formula; space group; functional; result
Ag8Cu; R-3; HSE06; theoretical energy gap 0.00 eV
SnSTe; P21/c; PET-OMat-S+D3(BJ) (machine-learned potential); atomic volume 31.2 Å3/atom